Q: What does DFT-PBEsol give for Ba$_{2}$UAu$_{2}$S$_{5}$ in C2/m?
A: The mean Au-site bond distance (CN = 4) is 2.477 Å.